Simulation summary

Crystal  Space group  Functional  Theoretical excess of the least direct gap over the band gap in TASK [eV]
AlNa₃P₂  #72  TASK  0.27
zircon-type YAsO4  I41/amd  TASK  0.00
SnCa₂O₄  #55  TASK  0.00
Ga₄K₂O₇  #162  TASK  0.04
scheelite WSrO₄  #88  TASK  0.00
wurtz-kesterite SnZnLi₂S₄  -  TASK  0.00
zinc-blende BeSe  -  TASK  2.28
RhLi₃H₄  #63  TASK  0.10
Hf₃Lu₄O₁₂  #2  TASK  0.04
TaLi₇O₆  #146  TASK  0.20
GaCu₂BS₄  #82  TASK  0.11
CaB2C2  I4/mcm  TASK  0.16
MgAg₂SiTe₄  #82  TASK  0.04
ScLi₃Br₆  #5  TASK  0.03
TaCuO₃  #12  TASK  0.04
BaMg6O(PO4)4  R-3m  TASK  0.09
CdMgSi₂P₄  #82  TASK  0.00
ordered In₀.₇₅Al₀.₂₅P  #121  TASK  0.00
Na2ZnGeO4  Pc  TASK  0.10
AlZn₂O₂N  #9  TASK  0.00
LaAlH6  R-3m  TASK  0.50
Ag2HgGeTe4  I-4  TASK  0.00
VMg₂N₃  #36  TASK  0.32
kesterite Ag2ZnGeS4  I-4  TASK  0.00
ordered Ba₀.₅Sr₀.₅O  #166  TASK  0.00
Y3AlS6  Cmc21  TASK  0.00
PdLaKO₃  #71  TASK  0.03
ordered Ga₀.₂₅Al₀.₇₅N  #8  TASK  0.00
ScLa₃O₆  #148  TASK  0.03
spinel Y2CdS4  Fd-3m  TASK  0.00
AlBa₃Sb₃  #64  TASK  0.00
clinopyroxene MgGeO3  C2/c  TASK  0.14